Simulation summary

| crystal | space group | case | theory | result |
|---|---|---|---|---|
| CoB4 | Pnnm | - | DFT-r2SCAN | crystal density 4.69 g/cc; energy relative to competing phases 89 meV atom⁻¹; cohesive energy Ec 5.92 eV per atom; DOS at EF 0.19 per eV per atom |
| GdPtHg | P-62m, #189 | - | DFT-r2SCAN | volume per atom 21.9 A^3/atom |
| NiFeO(AsO4) | Imma, #74 | - | DFT-r2SCAN | net magnetic moment μ 0.00 μ_B/atom |
| GeSi2O6 | Fdd2, #43 | - | DFT-r2SCAN | crystal density 2.74 g/cc; energy relative to competing phases 36 meV atom⁻¹; cohesive energy Ec 5.95 eV per atom |
| BaZnOS | Cmcm | - | DFT-HSE06 | heat of formation -1.93 eV per atom |
| TlIn2GaTe4 | I222, #23 | - | DFT-r2SCAN | heat of formation -0.42 eV per atom |
| LiCuNbBr7 | C2/m | - | DFT-HSE06 | calculated Eg (direct) 1.20 eV |
| AlCrF6 | R-3 | double counting: following, kelvin: 600 | PBEsol+DMFT at 600 K | magnetic-ion character at the poorer band edge in DMFT, set to 0 if gapless or if a wide band determines the gap 87 %; DMFT lasting moment m averaged over the Cr sites 2.9 μB |